Calculated properties

Formula & System & Method & Remark & Transition level above valence band of amorphous Si3N4 (+1/0) [eV] \\
\hline
B interstitial near the SiO2/Si3N4 interface & 1.1 Å into the amorphous Si3N4 from interface 2, bonded to 1 N + 2 O at charge +3, bonded to 1 N + 1 O + 1 Si at charge -1 & TASK & one site in one model; a metastable level in HSE06; includes a wider rearrangement of the stack; the same calculation in HSE06 missed its lab check & 2.62 \\